Simulation summary

* WMo2VTe8 (tungsten molybdenum vanadium telluride) [P3m1], neutral Te_{i}, supercell of 36 atoms: r2SCAN+rVV10 (remark: doubtful: the cells may differ in a second way, such as a distortion that only some of them made, so their differences needn't come from the stated change) largest displacement of a host atom 1.856 angstrom
* HfZr3O8 (hafnium zirconium oxide) [I-42m], neutral Hf_{i}, supercell of 24 atoms: r²SCAN largest displacement of a host atom 0.303 angstrom
* Cs3Au2I [P4/mmm], neutral Au vacancy, 24-atom cell: r²SCAN largest displacement of a host atom 0.092 angstrom
* La-In-Al compound La14InAl [P4/mmm], neutral O_{i}, supercell of 32 atoms: r²SCAN largest displacement of a host atom 0.160 angstrom
* CsKO (cesium potassium oxide) [C2/m], neutral K_{i}, supercell of 36 atoms: GGA-PBEsol largest displacement of a host atom 1.410 angstrom
* Li2TlI3 [P-4m2], neutral I interstitial, 48-atom cell: r²SCAN largest displacement of a host atom 1.601 angstrom
* NaInGe [F-43m], neutral Ge interstitial, 24-atom cell: r²SCAN largest displacement of a host atom 0.099 angstrom
* YIn3N4 (yttrium indium nitride) [Pm-3m], neutral Y_{i}, supercell of 32 atoms: GGA-PBEsol largest displacement of a host atom 2.698 angstrom